First-principles data

5-layer stack of H-MoTe2 in AbA BcB CaC BcB AbA stacking, sites lettered from the bottom, anions in capitals by rev-vdW-DF2 (remark: not checked against measurements) => electrostatic potential offset of layer 2 relative to layer 1 (averaged over each layer's atoms, layers labelled from the bottom) -47.8 mV, electrostatic potential offset of layer 3 relative to layer 2 (averaged over each layer's atoms, layers labelled from the bottom) -54.4 mV, electrostatic potential offset of layer 4 relative to layer 3 (averaged over each layer's atoms, layers labelled from the bottom) 54.4 mV, electrostatic potential offset of layer 5 relative to layer 4 (averaged over each layer's atoms, layers labelled from the bottom) 47.8 mV
AbA CaC AbA BcB AbA BcB-stacked 6-layer WSe2, sites lettered from the bottom, anions in capitals by HSE06 on r2SCAN+rVV10 geometries (remark: not checked against measurements) => electrostatic potential offset of layer 2 relative to layer 1 (averaged over each layer's atoms, layers labelled from the bottom) 51.4 mV, electrostatic potential offset of layer 3 relative to layer 2 (averaged over each layer's atoms, layers labelled from the bottom) -45.1 mV, electrostatic potential offset of layer 4 relative to layer 3 (averaged over each layer's atoms, layers labelled from the bottom) -45.1 mV, electrostatic potential offset of layer 5 relative to layer 4 (averaged over each layer's atoms, layers labelled from the bottom) 43.9 mV, electrostatic potential offset of layer 6 relative to layer 5 (averaged over each layer's atoms, layers labelled from the bottom) -51.3 mV